[vdW-DF-cx] TaNbS8 in P422, +3.6% shear strain between [100] and [001]: theoretical E_g = 0.00 eV